## AlWTi2(110) surface [Fm-3m], 6.7 Å film
HSE12 results
density of states within about 0.2 eV of the Fermi energy: 0.391 states/eV per atom

## HfTiNi2 [R-3m], (11-20) surface, 6.2 Å film
HSEsol results
density of states within about 0.2 eV of the Fermi energy: 0.628 states/eV per atom